We ran r²SCAN on Pt7Cu (Fm-3m) and found that its field gradient Vzz (Cu) is 0.00 ×10²¹ V/m². We ran r²SCAN on KCu3S2 (C2/m) and found that its elastic constant (C44) is 21.2 GPa, its elastic constant (C55) is 18.4 GPa, its elastic constant (C66) is 15.8 GPa, its elastic constant (C15) is -4.3 GPa, its elastic constant (C25) is 4.7 GPa and its elastic constant (C35) is 4.5 GPa. When TaV4Mn5 (P4/mmm) is calculated with r²SCAN, the volume is 13.6 Å³ per atom. We ran r2SCAN + spin-orbit coupling on rubidium silicide (I41/acd) and found that its valence spin splitting is 0.00 meV, its valence spin splitting coefficient α is 0.00 eV Å, its conduction spin splitting is 0.00 meV and its conduction spin splitting coefficient α is 0.00 eV Å. We ran r2SCAN+rVV10 shifted to the HSE06 gap on AgAlSnSe4 (I-4) and found that its calculated onset above band gap is 0.03 eV, its onset of direct absorption at 10 per μm is 2.71 eV, its direct absorption at 589 nm is 0.75 per μm and its efficiency of an ideal solar cell 0.5 μm thick by direct absorption is 19.5 %. When La4Cu3Au (Pmm2) is calculated with r²SCAN, the formation energy is -0.33 eV per atom. We ran r2SCAN+rVV10 shifted to the HSE06 gap on CsCdAs (P4/nmm) and found that its refractive index at long wavelengths is 2.94, its electronic permittivity is 8.65, its refractive index at 589 nm is 3.39, its birefringence at long wavelengths is 0.262, its birefringence at 589 nm is 0.150 and its onset of direct absorption at 1 per μm is 1.36 eV. We ran r²SCAN on K2PtTe3O12 (R-3m) and found that its gap slope with pressure is 62.2 meV/GPa, its calculated gap slope with log volume is -7.12 eV, its calculated least direct gap slope with log volume is -7.12 eV and its hydrostatic bulk modulus is 115 GPa. When Pt3Sb2 (P-3m1) is calculated with r²SCAN, the nearest neighbours (Pt–Sb) is 2.62 Å and the nearest neighbours (Pt–Pt) is 2.87 Å. We ran r²SCAN on Sr2ScTaO6 (Fm-3m) and found that its volume is 13.2 Å³ per atom. When TaRu3 (I4/mmm) is calculated with r²SCAN, the bulk modulus is 295 GPa. We ran r2SCAN shifted to the HSE06 gap on SrCaIn4O8 (R3m) and found that its refractive index at long wavelengths is 1.96, its electronic permittivity is 3.85, its refractive index at 589 nm is 2.05, its birefringence at long wavelengths is 0.011, its birefringence at 589 nm is 0.007 and its onset of direct absorption at 1 per μm is 2.61 eV.